{"formula": "ReMnIr2", "sg": "Pmm2", "xc": "r2SCAN meta-GGA", "largest atomic moment [μB]": 3.26, "magnetisation [T]": 0.00, "size of the spin polarisation at Fermi level [%]": 0.0, "lead of parallel spins over the best other order [meV per magnetic atom]": -270}
{"formula": "(11-20)-oriented ThRhAs surface", "sg": "P6_3/mmc", "xc": "PET-MAD, on structures that it relaxed and DFT didn't", "remark": "on (11−20), nearest to As and Rh", "barrier to splitting gaseous N2 by a learned potential, which relaxed the structures [eV]": 1.01, "barrier to splitting adsorbed N2 by a learned potential, which relaxed the structures [eV]": 1.63, "transition-state energy for splitting N2 by a learned potential, which relaxed the structures [eV]": 1.01, "energy of N2's fragments side by side by a learned potential, which relaxed the structures [eV]": 0.07}